According to LC-ωPBE, Al2MnO6Ti [R3, No. 146] (-1% biaxial strain parallel to (0001)) (remark: not the ground state) has a largest atomic spin magnetic moment of 4.295 Bohr magnetons.
At the r²SCAN level, Al2FeLa3O9 [Cmmm, No. 65] (uniaxial strain ∥ [010]: +1.6%) shows a largest atomic spin magnetic moment of 4.125 Bohr magnetons, an energy relative to the unstrained structure of 2.686 meV atom⁻¹ and a uniaxial stress (tension positive) of 4.975 GPa.
According to AM05, CoCu3 [Pm-3m, No. 221] (noncollinear tetrahedral spin configuration) has a largest atomic spin magnetic moment of 1.246 Bohr magnetons and an energy relative to the state initialized with parallel spins of 40.65 meV per Co atom.
According to HSE06, AlCrHfRu [F-43m, No. 216] (uudd state) has a largest atomic spin magnetic moment of 3.046 Bohr magnetons and a ΔE relative to the FM-initialised state of 257.7 meV per Cr atom.